{"formula": "reaction Rh(cod)(Cp)* → Rh(cyclo[CCHCHCHCH])(cod)* + H* on Rh(211)", "case": "cod: 1,5-cyclooctadiene", "xc": "harmonic transition-state theory on rev-vdW-DF2", "remark": "this method missed its lab check on barriers", "log10 kf(200 °C) in s⁻¹": 9.7, "log10 kf(300 °C) in s⁻¹": 10.4, "log10 kf(400 °C) in s⁻¹": 10.8, "log10 of the site-normalized backward rate constant in s⁻¹ at unit coverages, 300 °C": -0.6, "reactive sticking coefficient at 300 °C (log10)": 0.0}
{"formula": "H interstitial in amorphous In2O3", "case": "180-atom supercell, sample 2", "xc": "DD-PBE0 + transition-state theory with r2SCAN prefactors", "remark": "a learned potential made the glass; the activation energy is too high, to judge by measurements", "common logarithm of the defect's diffusion coefficient in cm² s⁻¹, charge state +1, 100 °C": -17.8, "common logarithm of the defect's diffusion coefficient in cm² s⁻¹, charge state +1, 200 °C": -14.3, "common logarithm of the defect's diffusion coefficient in cm² s⁻¹, charge state +1, 300 °C": -12.1, "common logarithm of the defect's diffusion coefficient in cm² s⁻¹, charge state +1, 400 °C": -10.6}
{"formula": "0.5 ML O(3-fold hollow)/Mo(110)-(2×1)", "case": "N atom (bonded to 2 C and Si, and to Mo of the surface; one of 2 alike) of intact adsorbed SiMe2(NMe2)2, at a coverage of 0.89/nm²", "xc": "r2SCAN ΔSCF on r2SCAN+rVV10 geometries", "remark": "not checked against measurements", "binding-energy shift ΔEB of the N 1s level from that of N bound to 2 C and Si in gaseous (CH3)2Si[N(CH3)2]2 after addition of the adsorbate-free surface's work function φ [eV]": 0.05, "initial-state part of the N 1s shift (relative to N bonded to 2 C and Si in gaseous SiMe2(NMe2)2, after adding the adsorbate-free surface's work function) [eV]": 2.62, "final-state (screening) part of the N 1s shift (relative to N bonded to 2 C and Si in gaseous SiMe2(NMe2)2, after adding the adsorbate-free surface's work function) [eV]": -2.57}
{"formula": "MgO", "sg": "Fm-3m", "case": "Hf on Mg's site, charge +2, no free-carrier scattering", "xc": "HSE06 (partly with r2SCAN force constants) + T-matrix and Boltzmann transport", "remark": "the same calculation in r2SCAN missed its lab check on dopants that give free carriers; the defect's scattering is probably a little low", "κL at 300 K with 1 × 10¹⁷ defects/cm³ [W/(m·K)]": 54.8, "κL at 300 K with 1 × 10¹⁸ defects/cm³ [W/(m·K)]": 54.4, "phonon contribution to the thermal conductivity at 300 K with 1 × 10¹⁹ defects per cm³ [W/(m·K)]": 51.1, "κph (T = 300 K, N_def = 1 × 10²⁰ cm⁻³) [W/(m·K)]": 35.9, "phonon thermal conductivity at 300 K and a defect density of 1 × 10²¹ cm⁻³ [W/(m·K)]": 13.2}
{"formula": "amorphous HfO2 film surface with an areal OH density of 6.7/nm²", "case": "(3-aminopropyl)triethoxysilane adsorbed, simulation cell cross-section 1.19 nm²", "xc": "transition-state theory on HSE06-D3(BJ)//r2SCAN+rVV10", "remark": "not checked against measurements; one patch of a glass that a learned potential made", "Ea(molecular desorption, 250 °C) in the Arrhenius rate law [eV]": 2.11, "log10 k_des (k_des in s⁻¹) for desorption of the intact molecule at 150 °C": -4.0, "log10 k_des (k_des in s⁻¹) for desorption of the intact molecule at 250 °C": 0.8, "log10 k_des (k_des in s⁻¹) for desorption of the intact molecule at 350 °C": 4.1, "log10 k_des (k_des in s⁻¹) for desorption of the intact molecule at 450 °C": 6.4}
{"formula": "amorphous InGaZnO4 (cooled at 3 K/ps)", "case": "Zn atom (neighbours O at 1.89, 1.93, 2.09 and 2.23 Å; nearest metal Zn at 2.91 Å; 2.14 Å from the defect) at an O vacancy (charge +2; the missing O was bonded to 1 In, 1 Ga and 2 Zn; nearest metals Zn at 2.1 Å, Zn at 2.2 Å, Ga at 2.2 Å, In at 2.3 Å and Ga at 2.9 Å)", "xc": "LAK ΔSCF on r2SCAN geometries", "remark": "not checked against measurements; a learned potential made the glass; without the cell's charged background, about 0.2 eV higher per unit of positive charge", "core-electron binding energy shift ΔCEBE of Zn 2p from the Zn mean in the defect-free film [eV]": 0.50}
{"formula": "F on O's site in amorphous In-Ga-Zn oxide (In:Ga:Zn = 3:1:1)", "case": "at an O site originally bonded to Zn at 1.91 Å, In at 2.02 Å, In at 2.03 Å", "xc": "r²SCAN", "remark": "a learned potential made the glass; not checked against measurements; one site in one model; the ion has left its site, so it's more like an interstitial near a neutral vacancy; in a larger cell the conduction band may take its electrons; includes a lasting rearrangement of the glass", "(1+/1-) thermodynamic transition level below the conduction band edge [eV]": -1.29}
{"formula": "the aqueous cleavage of the Si-Ge bond of Si(GeH3)F2-GeH3 (a cluster model of SiGe) by water", "case": "3 further explicit waters, in pure water, associative path", "xc": "ωB97M-V/SMD//B3LYP-D4", "remark": "this method missed its lab check; ωB97M-V's barriers for Ge and SiGe are far above those from measured etch rates", "maximum Gibbs energy rise from the reactants or any minimum to a later transition state at 25 °C [kJ mol⁻¹]": 62.0, "log10 of the per-bond transition state theory rate in s⁻¹ at 25 °C in pure H2O": 1.9}
{"formula": "clean (100) surface of silicon with p(2×2) ordering of buckled dimers", "case": "Cl atom (bonded to Hf; one of 2 alike) of intact adsorbed HfCl4, at a coverage of 0.85/nm²", "xc": "r2SCAN on r2SCAN+rVV10 geometries", "remark": "at best metastable, as a reacted form is lower", "Cl Bader charge (ground state) [e]": -0.57}
{"formula": "amorphous-phase Al2SiO5", "case": "one He atom, most favorable site in one cell, center to nearest glass atom 2.96 Å before insertion, shortest contact after insertion 2.97 Å for He–O, no thermal motion", "xc": "r2SCAN+rVV10", "remark": "a learned potential made the glass", "Bader effective charge of helium [e]": -0.01, "max. glass-atom displacement [Å]": 0.01, "energy cost of deforming the glass [eV]": 0.00}
{"formula": "clean W(110) surface", "case": "reaction Hf(NMe2)4 → C8H23HfN4* + H* (by C-H scission; Hf(NMe2)4 = tetrakis(dimethylamido)hafnium) at a full inhibitor layer of p-toluidine (bound by toluidine → C7H8N* + ½ H2; 2.0 per nm²), simulation cell cross-section 1.48 nm²", "xc": "r2SCAN+rVV10", "remark": "an unconfirmed saddle; the inhibitors move aside, over an unknown barrier", "atoms-in-molecules (AIM) charge of the reacting W atom at the transition state [e]": 0.23, "atoms-in-molecules (AIM) charge of the reacting C atom at the transition state [e]": 0.17, "atoms-in-molecules (AIM) charge of the reacting H atom at the transition state [e]": -0.21}
{"formula": "amorphous SiO2 film surface with an areal OH density of 4.1/nm²", "case": "reaction O-H* + Ru(EtCp)2 → O-Ru(EtCp)* + EtCpH (Ru(EtCp)2 = bis(ethylcyclopentadienyl)ruthenium) at a full inhibitor layer of CF3COOH (bound by CF3COOH + OH* → C2O2F3* + H2O; 3.4 per nm²), less one molecule per cell,, simulation cell cross-section 1.45 nm²", "xc": "rev-vdW-DF2//r2SCAN+rVV10", "remark": "not checked against measurements; one patch of a glass that a learned potential made; the separated products may be too high; the slab has a lower form", "ΔE_rxn (separated reactants → separated products) [eV]": 2.04}
{"formula": "net deposition reaction Ti(C6H6)2 (g) + 2 SiH4 (g) -> TiSi2 (s) + 2 C6H6 (g) + 4 H2 (g)", "xc": "rev-vdW-DF2", "remark": "this method missed its lab check, putting depositions too far uphill", "reaction energy (electronic) [eV]": -1.96, "ΔrG at 200 °C, pi = 1 bar for every gas [eV]": -3.64, "ΔrG at 300 °C, pi = 1 bar for every gas [eV]": -3.96, "ΔrG at 400 °C, pi = 1 bar for every gas [eV]": -4.30}
{"formula": "substitutional Ag at the Co site 0.1 Å below the Co/Si-terminated CoSi(100) surface", "xc": "BEEF-vdW on rescaled rev-vdW-DF2 geometries", "remark": "the same calculation in rev-vdW-DF2 missed its lab check on pure metals; the clean slab may be magnetic", "Ag_Co defect formation energy (μ_Ag from solid Ag, μ_Co from ferromagnetic bulk Co) [eV]": 0.74}
{"formula": "baddeleyite (ZrO2)", "case": "La(Zr), charge 0, spin 1/2, about C1 symmetry, nucleus: Zr with 7 O at 2.04 to 2.26 Å, 3.18 Å from the atom with the most spin", "xc": "DD-PBE0 on HSE06 geometries", "remark": "a lower, rearranged state exists; the isotropic part is numerically unsure by about 3 MHz; the isotropic part lacks core polarization", "isotropic hyperfine parameter a for zirconium-91 [MHz]": 4.17}
{"formula": "gas-phase reaction As(nPr)3 → As(nPr)2 + nPr", "xc": "ωB97M(2)//PBE0-D3(BJ)", "bond dissociation enthalpy at 298 K [kJ mol⁻¹]": 272.8}